Computed values

Compound, Symmetry, Case, Functional, Calculated band gap [eV]
Br2 O4 Pb2 Sn1 Te1, Amm2, -2.4% biaxial strain in the (100) plane, DFT-LDA, 1.23